DFT results

According to ωB97X-D3(BJ), gaseous ZrH2 (name: zirconium dihydride) has an ω_1 (harmonic, 3 modes in ascending order) of 576 1/cm, an ω_2 (harmonic, 3 modes in ascending order) of 1615 1/cm and an ω_3 (harmonic, 3 modes in ascending order) of 1644 1/cm.